{"compound": "BeRbCl3", "space_group": "C2/m", "method": "r2SCAN+SOC", "valence spin splitting [meV]": 0.00, "valence spin splitting coefficient α [eV Å]": 0.00, "conduction spin splitting [meV]": 0.00, "conduction spin splitting coefficient α [eV Å]": 0.00}
{"compound": "SnInSr", "space_group": "P-6m2", "method": "r2SCAN", "resistivity times mean free path along worst axis [×10⁻¹⁶ Ω m²]": 37.0}
{"compound": "ludwigite-type Ni2AlO5B", "method": "r2SCAN+U", "largest spin moment within a sphere [μB]": 1.69, "mean spin splitting in the top 1 eV of filled states [eV]": 0.008, "mean spin splitting in the bottom 1 eV of empty states [eV]": 0.002, "best other order less best altermagnet [meV per magnetic atom]": 1.3}
{"compound": "DyPmRb2Se4", "space_group": "P2/m", "method": "r2SCAN+rVV10", "remark": "4f levels left out", "energy above hull [meV/atom]": 3, "density [g/cm³]": 5.34}